Computed values

SnGe2SiO8 [Pmmm, no. 47] / rigid-ion Morse (force field) / volume: 9.8 Å³/atom
HfTiN2 [P4/mmm, no. 123] / GGA-PBE / volume: 10.7 Å³/atom
Hf3NbO8 [Cmmm, no. 65] / GGA-PBE (remark: doubtful) / D(E) averaged from about 0.4 eV below to about 0.4 eV above EF: 0.337 states/eV per atom
Sr2HfZrO6 [Pmm2, no. 25], at 6 gigapascals / r²SCAN (remark: doubtful) / volume: 13.6 Å³/atom
TiNbSi4 [F222, no. 22], uniaxial strain ε = -1.5% along [001] / GGA-PBEsol / maximum first-shell bond length around niobium: 2.794 Å / mean transverse strain ε_trans: 0.269 %
Hg3Bi2S2Cl8 [C2/m], -1% biaxial strain in the (001) plane / r²SCAN+D3(BJ) / maximum first-shell bond length around bismuth: 3.072 Å / (001) out-of-plane strain: 1.084 %
BiNbC2 [P63mc], at 1 GPa / HSE06+D3(BJ)-ATM / calculated band gap: 0.59 eV
Zr2GeSiO8 [I-4], +1.6% uniaxial strain along [100] / HSE06@PBE / calculated band gap: 5.91 eV